{"formula": "Nb₂SrLiO₆F", "sg": "No. 119", "xc": "DFT (r2SCAN)", "calculated band gap [eV]": 2.39}